α-tellurium dioxide [P41212]
functional: HSE06, corrected for spin-orbit coupling
formation energy: -0.91 eV atom⁻¹
observed: formation enthalpy -77.1 kcal/mol (298 K)